{"formula": "monoclinic Ti₂₄N₃₁", "sg": "No. 12", "xc": "r²SCAN", "shear modulus of elasticity [GPa]": 88, "modulus of elasticity [GPa]": 225}
{"formula": "Sb9Te", "sg": "P-3m1", "xc": "r2SCAN+D4", "shear modulus of elasticity [GPa]": 25, "modulus of elasticity [GPa]": 61}
{"formula": "monoclinic RbGaSe₂", "sg": "No. 15", "xc": "r²SCAN", "shear modulus of elasticity [GPa]": 14, "modulus of elasticity [GPa]": 35}
{"formula": "NaTmZrSe4", "sg": "P2/c", "xc": "r2SCAN+rVV10", "shear modulus of elasticity [GPa]": 23, "modulus of elasticity [GPa]": 57}
{"formula": "YbSiN2", "sg": "I-42d", "xc": "r²SCAN", "shear modulus of elasticity [GPa]": 72, "modulus of elasticity [GPa]": 187}
{"formula": "Re2GaAlSi2", "sg": "P4mm", "xc": "r²SCAN", "shear modulus of elasticity [GPa]": 177, "modulus of elasticity [GPa]": 420}
{"formula": "Li3InN2", "sg": "Ia-3", "xc": "r²SCAN", "shear modulus of elasticity [GPa]": 64, "modulus of elasticity [GPa]": 156}
{"formula": "cubic MoO₃", "sg": "No. 198", "xc": "r²SCAN", "shear modulus of elasticity [GPa]": 26, "modulus of elasticity [GPa]": 69}
{"formula": "Co2Ni3", "sg": "P4132", "lab value": "Co0.4Ni0.6 (alloy, Fm-3m): Young's modulus 199.07 GPa (film, electrodeposited)", "xc": "r²SCAN", "shear modulus of elasticity [GPa]": 87, "modulus of elasticity [GPa]": 230}
{"formula": "rhombohedral Zr₂Be₂Sb", "sg": "No. 166", "xc": "r²SCAN", "shear modulus of elasticity [GPa]": 56, "modulus of elasticity [GPa]": 145}
{"formula": "monoclinic La₄Cu₃RhO₁₂", "sg": "No. 14", "xc": "r²SCAN", "shear modulus of elasticity [GPa]": 68, "modulus of elasticity [GPa]": 178}
{"formula": "Rb8Mo3O12(AsO4)", "sg": "P-1", "xc": "r²SCAN", "shear modulus of elasticity [GPa]": 10, "modulus of elasticity [GPa]": 27}
{"formula": "tetragonal Rb₂MgCdF₆", "sg": "No. 123", "xc": "r²SCAN", "shear modulus of elasticity [GPa]": 36, "modulus of elasticity [GPa]": 92}
{"formula": "La4Si2PO8Cl", "sg": "Pnma", "xc": "r2SCAN+rVV10", "shear modulus of elasticity [GPa]": 49, "modulus of elasticity [GPa]": 125}
{"formula": "rhombohedral LiRuO₃", "sg": "No. 148", "xc": "r²SCAN", "shear modulus of elasticity [GPa]": 25, "modulus of elasticity [GPa]": 67}
{"formula": "rhombohedral Cd(OH)F", "sg": "No. 160", "xc": "r2SCAN+D4", "shear modulus of elasticity [GPa]": 14, "modulus of elasticity [GPa]": 38}